Calculated properties

(101) face of α-cristobalite (SiO2) bearing 4.9 single silanol groups per square nanometer, reaction Ru(tmm)(CO)3 → Ru(tmm)(CO)2* + CO (Ru(tmm)(CO)3 = tricarbonyl(trimethylenemethane)ruthenium) at a full inhibitor layer of (dimethylamino)trimethylsilane (bound by SiMe3(NMe2) + H* → SiC3H9* + C2H7N; 2.5 per nm²), less one molecule per cell,, 10 Pa gas pressure, 1.63 nm² cell / transition-state theory on ωB97M-V//r2SCAN+rVV10 (remark: not checked against measurements; with estimated vibrations) / log k (base 10, k in s⁻¹) for the surface reaction from the adsorbed state at 250 °C: -3.2